Within r²SCAN+rVV10, Ba3IrCl2 (space group C2/m) is found to have a worst-axis ρ$_{0λ}$ of 76.3 ×10⁻¹⁶ Ω m².
Li2BaSiO4 (space group P63cm) was studied in r2SCAN, where its conduction-band density-of-states effective mass equals 0.50 mₑ, its N$_{C}$ (300 K) equals 8.9e+18 cm⁻³, its energy of the next conduction band above the lowest one equals 0.79 eV, its m$_{h}$* equals 3.5 mₑ, its m*$_{DOS}$,h equals 4.8 mₑ and its N$_{v}$ at 300 K equals 2.7e+20 cm⁻³.